With r2SCAN meta-GGA, we obtain for the PdBi (1 1 0) surface (Cmcm) a surface formation energy of 0.62 J m⁻². Calculations on the ScCu2Al (1 1 1) surface (Fm-3m) with DFT (PBE) yield a surface formation energy of 1.52 J m⁻². Calculations on the CsCl-type ScPt (1 1 0) surface with DFT (PBE) yield a surface formation energy of 1.15 J m⁻². Calculations on the (110) surface of Cu2HfBr6 (C2/m) with rev-vdW-DF2 yield a surface formation energy of 0.12 J m⁻². With DFT (PBE), we obtain for the TaTc (2 1 1) surface (Pm-3m) a surface formation energy of 3.13 J m⁻². With r2SCAN meta-GGA, we obtain for the Zr5CuSn3 (11-22) surface (P63/mcm) a surface formation energy of 1.59 J m⁻². Calculations on the Yb3GeO (0 1 0) surface (Pnma) with r2SCAN+rVV10 yield a surface formation energy of 1.08 J m⁻². Calculations on the (10-12) surface of AlB2-type BaGa2 (P6/mmm) with DFT (PBE) yield a surface formation energy of 0.69 J m⁻². With r2SCAN meta-GGA, we obtain for the Nb4CuSiSb2 (2 1 0) surface (I4/mcm) a surface formation energy of 1.32 J m⁻². Calculations on the AcCuSi (1 1 2) surface (I41md) with r2SCAN meta-GGA yield a surface formation energy of 0.96 J m⁻². Calculations on the (10-14) surface of SrMo2N3 (R3m) with r2SCAN+rVV10 yield a surface formation energy of 1.25 J m⁻². With r2SCAN+rVV10, we obtain for the YHSe (0 0 1) surface (P4/nmm) a surface formation energy of 0.44 J m⁻². With r2SCAN meta-GGA, we obtain for the NaZr4Se5 (0001) surface (R3m) a surface formation energy of 0.68 J m⁻². Calculations on the Pt2Cu (1 0 1) surface (I4/mmm) with DFT (PBE) yield a surface formation energy of 1.72 J m⁻². With r2SCAN meta-GGA, we obtain for the (201) surface of La2Pt2In (P4/mbm) a surface formation energy of 0.91 J m⁻². Calculations on the YTiO2N (1 0 0) surface (Cc) with r2SCAN meta-GGA yield a surface formation energy of 1.56 J m⁻². With r2SCAN+rVV10, we obtain for the (20-21) surface of HfAs (P-6m2) a surface formation energy of 1.63 J m⁻². With r2SCAN meta-GGA, we obtain for the HfNF (1 0 0) surface (Pbcm) a surface formation energy of 0.75 J m⁻². Calculations on the NaLa5H5S4 (0001) surface (R3m) (differently terminated) with r2SCAN meta-GGA yield a surface formation energy of 0.83 J m⁻². With r2SCAN+rVV10, we obtain for the (100) surface of CsNO2 (Cmcm) a surface formation energy of 0.18 J m⁻². Calculations on the KZrS2 (0001) surface (R-3m) with DFT (PBE) yield a surface formation energy of 0.45 J m⁻². With r2SCAN+rVV10, we obtain for the TlHfSe2 (0001) surface (P-3m1) a surface formation energy of 0.38 J m⁻². With r2SCAN+rVV10, we obtain for the WTc2Ga (1 1 0) surface (Fm-3m) a surface formation energy of 2.91 J m⁻². With r2SCAN+rVV10, we obtain for the AgAlGeSe4 (1 0 1) surface (I-4) (remark: may be polar) a surface formation energy of 0.65 J m⁻². Calculations on the Pa3PbB (1 1 1) surface (Pm-3m) with r2SCAN+rVV10 yield a surface formation energy of 1.69 J m⁻². With r2SCAN meta-GGA, we obtain for the LaPt2In (10-12) surface (P63/mmc) a surface formation energy of 1.05 J m⁻². With DFT (PBE), we obtain for the (100) surface of Sc2Co (I4/mcm) (no spin) a surface formation energy of 1.19 J m⁻². Calculations on the (110) surface of BaPbP (P4/nmm) with r2SCAN meta-GGA yield a surface formation energy of 0.34 J m⁻². With r2SCAN meta-GGA, we obtain for the (110) surface of LaNiBC (P4/nmm) (no spin) a surface formation energy of 1.16 J m⁻². Calculations on the ScZrV2Ge2 (0 0 1) surface (P4mm) with r2SCAN meta-GGA yield a surface formation energy of 1.48 J m⁻². With r2SCAN meta-GGA, we obtain for the (210) surface of CaB4O7 (Pmn21) a surface formation energy of 1.21 J m⁻². Calculations on the KBaPt2 (0 0 1) surface (Pmmn) with DFT (PBE) yield a surface formation energy of 0.26 J m⁻².